First-principles data

Task: estimate the r2SCAN meta-GGA result for Cs3WO4F (I4/mcm).
Answer: electronic permittivity by r2SCAN 2.64

In experiments on BN (zincblende, F-43m), the electronic permittivity is 4.46 (300 K).
Q: What does r2SCAN meta-GGA give for rhombohedral BN?
A: The electronic permittivity by r2SCAN is 3.85.